Crystal & Space group & Case & Theory & Result \\
\hline
MoNi2Ru2Si6Ta & Cm & - & LAK & density of states within about 0.4 eV of the Fermi energy 0.362 states/eV per atom \\
HfZrCu2Ga2 & P-6m2 & P-6m2 order with 25% unlike pairs & hybrid DFT (HSE06) & density of states within about 0.4 eV of the Fermi energy 0.363 states/eV per atom \\
Mn$_{4}$FeAl$_{2}$O & P$\bar{3}$m1, No. 164 & - & DFT (PBEsol) & volume per atom 11 Å3/atom \\
Zr$_{4}$HfSiN$_{2}$ & P$\bar{6}$m2, No. 187 & - & HSE12s & calculated electronic band gap 0.0 eV \\